Simulation summary

Calculations on CaCu2S2Se2Si (C2) with r2SCAN yield a bulk modulus B of 60 GPa. With r2SCAN, we obtain for interstitial N in wurtzite InN (P63mc) a binding energy (BE) of one additional N atom of -3.23 eV, a change in cell volume induced by one extra nitrogen atom of 18.2 Å³ and a net spin moment change of the simulation cell after inserting one nitrogen atom of 2.02 μB. Calculations on BaBiSe3 (P212121) with derived from a search for surface states (r2SCAN+rVV10) (remark: may differ on a face or cut of like energy; a narrow gap among heavy atoms, without spin-orbit coupling) yield a surface band gap as a percentage of the bulk gap at the semi-local level of 58 %. With r2SCANh, we obtain for As6BiGa17O42 (P1) a net magnetic moment μ of 0.00 μB/atom. Calculations on In31NbTe16Se32 (Cm) with r2SCAN+rVV10 yield a bulk modulus B of 18 GPa. Calculations on CoFe15P64 (C2) with HSE06 yield a calculated VBM–CBM gap of 0.56 eV. Calculations on the (10-11) CuErGe surface (P63mc) with PBEsol yield an E_surf of 1.70 J/m2. With r2SCAN, we obtain for SbSi31O64 (C2) (remark: the magnetic order is undecided) a largest atomic magnetic moment of 0.20 μB and a saturation magnetisation μ_0M_s of 0.01 T.